First-principles data

Q: What does PET-OMat-S (machine-learned potential) give for orthorhombic PdFe8Pt [Cmmm]?
A: The lowest Γ-point phonon frequency excluding acoustic modes (imaginary reported as negative) is -31.22 cm⁻¹.

Task: estimate the PET-OMat-S (machine-learned potential) result for orthorhombic LaPtGeSi [Cmcm].
Answer: lowest Γ-point phonon frequency excluding acoustic modes (imaginary reported as negative) 53.03 cm⁻¹

Task: estimate the HISS result for monoclinic Ti2CoAl5 [C2/m].
Answer: lowest Γ-point phonon frequency excluding acoustic modes (imaginary reported as negative) -74.84 cm⁻¹

Task: estimate the MACE-MPA-0 (machine-learned potential) result for tetragonal Fe6PtPdMn2 [P4mm].
Answer: lowest Γ-point phonon frequency excluding acoustic modes (imaginary reported as negative) 53.51 cm⁻¹

Q: What does rev-vdW-DF2 give for monoclinic SrClI [C2/m]?
A: The lowest Γ-point phonon frequency excluding acoustic modes (imaginary reported as negative) is 44.48 cm⁻¹.

Task: estimate the PET-OMat-S (machine-learned potential) result for ZrGeSi4N8 [I-4].
Answer: lowest Γ-point phonon frequency excluding acoustic modes (imaginary reported as negative) 85.80 cm⁻¹

Q: What does rVV10 give for AlGaSe2 [Cm]?
A: The lowest Γ-point phonon frequency excluding acoustic modes (imaginary reported as negative) is 57.68 cm⁻¹.

Q: What does PET-OMat-S (machine-learned potential) give for Mg4Co [Ibam]?
A: The lowest Γ-point phonon frequency excluding acoustic modes (imaginary reported as negative) is 58.89 cm⁻¹.

Task: estimate the HSE result for cubic V7Ge [Pm-3].
Answer: lowest Γ-point phonon frequency excluding acoustic modes (imaginary reported as negative) 138.6 cm⁻¹

Task: estimate the PET-OMAD-S (machine-learned potential) result for trigonal AgInSe2 [P3m1].
Answer: lowest Γ-point phonon frequency excluding acoustic modes (imaginary reported as negative) 24.12 cm⁻¹

Q: What does GGA-PBEsol give for orthorhombic MnInSi [Pnma]?
A: The lowest Γ-point phonon frequency excluding acoustic modes (imaginary reported as negative) is -53.66 cm⁻¹.

Task: estimate the BEEF-vdW result for tetragonal RhSi4O10 [P4/ncc].
Answer: lowest Γ-point phonon frequency excluding acoustic modes (imaginary reported as negative) -26.30 cm⁻¹

Q: What does r²SCAN give for orthorhombic InAl3PSb3 [Pmm2]?
A: The lowest Γ-point phonon frequency excluding acoustic modes (imaginary reported as negative) is 44.66 cm⁻¹.

Q: What does r²SCAN give for tetragonal CaPt2AlGa [P4/nmm]?
A: The lowest Γ-point phonon frequency excluding acoustic modes (imaginary reported as negative) is 53.32 cm⁻¹.

Q: What does MACE-MPA-0 (machine-learned potential) give for rhombohedral InAl4PSb4 [R3m]?
A: The lowest Γ-point phonon frequency excluding acoustic modes (imaginary reported as negative) is 31.06 cm⁻¹.

Task: estimate the rigid-ion Morse (force field) result for CaZn7O8 [P3m1].
Answer: lowest Γ-point phonon frequency excluding acoustic modes (imaginary reported as negative) 89.19 cm⁻¹

Q: What does PET-MAD-S 1.6 (machine-learned potential) give for rhombohedral KAg2BiCl6 [R-3]?
A: The lowest Γ-point phonon frequency excluding acoustic modes (imaginary reported as negative) is 33.40 cm⁻¹.

Task: estimate the PET-OMat-S+D3(BJ) (machine-learned potential) result for tetragonal CsNa2VSe4 [I-42m].
Answer: lowest Γ-point phonon frequency excluding acoustic modes (imaginary reported as negative) 39.58 cm⁻¹

Q: What does LDA give for tetragonal Cr2NiGe [P4/mmm]?
A: The lowest Γ-point phonon frequency excluding acoustic modes (imaginary reported as negative) is 133.5 cm⁻¹.

Task: estimate the WC result for Sr5La [P4/mmm].
Answer: lowest Γ-point phonon frequency excluding acoustic modes (imaginary reported as negative) 40.12 cm⁻¹

Q: What does PET-OMat-S (machine-learned potential) give for tetragonal Ru2Ni3PtAl6 [P4/mmm]?
A: The lowest Γ-point phonon frequency excluding acoustic modes (imaginary reported as negative) is 60.05 cm⁻¹.

Task: estimate the PET-OMat-S (machine-learned potential) result for tetragonal MoRhNiAg [P4mm].
Answer: lowest Γ-point phonon frequency excluding acoustic modes (imaginary reported as negative) 99.64 cm⁻¹

Task: estimate the BEEF-vdW result for trigonal In4B2As5Sb [P3m1].
Answer: lowest Γ-point phonon frequency excluding acoustic modes (imaginary reported as negative) 24.33 cm⁻¹

Q: What does GFN1-xTB (tight binding) give for trigonal GeSi4C5 [P3m1]?
A: The lowest Γ-point phonon frequency excluding acoustic modes (imaginary reported as negative) is 117.0 cm⁻¹.

Task: estimate the MACE-MPA-0 (machine-learned potential) result for tetragonal Na2SnCl4I2 [I4/mmm].
Answer: lowest Γ-point phonon frequency excluding acoustic modes (imaginary reported as negative) -91.69 cm⁻¹

Task: estimate the HSE result for orthorhombic CaIrIn [Pnma].
Answer: lowest Γ-point phonon frequency excluding acoustic modes (imaginary reported as negative) 54.25 cm⁻¹

Q: What does PET-OMat-S (machine-learned potential) give for rhombohedral Cd2BiSbO6 [R-3]?
A: The lowest Γ-point phonon frequency excluding acoustic modes (imaginary reported as negative) is 80.93 cm⁻¹.

Q: What does PET-OMat-S (machine-learned potential) give for Hg3Cd2S5 [R-3m]?
A: The lowest Γ-point phonon frequency excluding acoustic modes (imaginary reported as negative) is -118.5 cm⁻¹.

Q: What does r²SCAN give for trigonal MgZnS2 [P3m1]?
A: The lowest Γ-point phonon frequency excluding acoustic modes (imaginary reported as negative) is 79.17 cm⁻¹.

Q: What does GGA-PBEsol give for orthorhombic ScRhGa [Pnma]?
A: The lowest Γ-point phonon frequency excluding acoustic modes (imaginary reported as negative) is 70.88 cm⁻¹.

Task: estimate the r2SCAN+D3(BJ) result for triclinic C5H9NO3S [P1] (P = 3 GPa).
Answer: lowest Γ-point phonon frequency excluding acoustic modes (imaginary reported as negative) 97.66 cm⁻¹

Q: What does GGA-PBEsol give for L12 YPt3?
A: The lowest Γ-point phonon frequency excluding acoustic modes (imaginary reported as negative) is 124.0 cm⁻¹.